First-principles data

orthorhombic Au2BaGeSe4 (#23) by a photodiode's simulation (drift-diffusion, with HSE06's gap and carriers and r2SCAN+rVV10's spectrum) (remark: without piezoelectric scattering) -> photodiode f_3dB 2.53 GHz, η × f_3dB 0.37 GHz, saturation photocurrent density 468.3 A/cm²
Y2GaTe (R-3m) by HSE06 -> crystal density 5.67 g/cm^3, formation energy with respect to competing phases 86 meV/atom
triclinic PbCs2O2 (#2) by Kwant, on bands from HSE06 with spin-orbit coupling -> tunneling current density at 0.3 V reverse bias -3.8 log₁₀ of A/cm²
triclinic TaSbO4 (#2) by r2SCAN -> r2SCAN electronic dielectric constant 5.26
AgMgGaSe3 (Cc) by r2SCAN -> calculated minimum vertical gap between the valence and conduction bands 1.28 eV
tetragonal ZnLa2O2 (#139) by r2SCAN -> r2SCAN Fermi-surface spread of the superconducting gap Δk, including any spin-orbit correction 62 %, clean-limit λL (r2SCAN, SOC-corrected where applicable) 75 nm, ξ0 (clean limit, r2SCAN + any SOC correction) 94 nm, λ × mean-squared phonon energy from r2SCAN (SOC correction included, if any) 321 meV², α²F-weighted log-average phonon energy from r2SCAN, including any correction for SOC 12.3 meV
orthorhombic V2NbB4 (#71) by r2SCAN -> net spin moment 0.00 Bohr magnetons per atom
orthorhombic Zn2HgTe3 (#44), temperature: 300 by r2SCAN -> κL,c(300 K) from DFT (r2SCAN) + phonon BTE 2.00 W/m-K
MnFe3Si4 (R3) by r2SCAN -> crystal density 6.25 g/cm^3, formation energy with respect to competing phases 24 meV/atom, cohesive energy per atom 4.77 eV/atom, DOS at the Fermi level 0.53 per eV per atom
Zr4NiGe (I422) by r2SCAN -> net spin moment 0.00 Bohr magnetons per atom
monoclinic Cd2Cs2S3 (#12) by r2SCAN+rVV10 -> crystal density 4.51 g/cm^3, formation energy with respect to competing phases 29 meV/atom, cohesive energy per atom 3.01 eV/atom
monoclinic Ca2B6O11 (10-1) surface (#14) by r2SCAN -> surface energy 0.80 J m-2